DFT results

When Re at the W(001)/TiN(001) coincidence interface (lowest-energy site, one solute atom per 0.80 nm², 8:9 surface unit cell match, twist angle 45°, TiN strain -0.2% and -0.2%) is calculated with DFT-r2SCAN (remark: an idealized interface, with no sites tried inside the TiN), the smallest Re-N spacing around the Re solute is 2.25 Å, the smallest Re-W spacing around the Re solute is 2.53 Å, the smallest Re-Ti spacing around the Re solute is 2.55 Å, the Bader charge on the Re solute atom is -0.53 e and the Voronoi polyhedral volume of the Re solute atom is 15.9 Å3.